- dehydroxylated pyrophyllite (Al2Si4O11) (space group P-1), +1.5% uniaxial strain along [010], other dimensions held: SevenNet-l3i5+D3(BJ) (machine-learned potential) (remark: without LO-TO splitting) top optical phonon 1092 cm-1